First-principles data

| formula | symmetry | theory | density of states within about 0.4 eV of the Fermi level [states/eV per atom] |
|---|---|---|---|
| ordered Sn₀.₃₇₅Si₀.₁₂₅Ge₀.₅ | P-43m | LDA | 0.072 |
| Zr6FeTe2 | P-62m | LAK | 0.779 |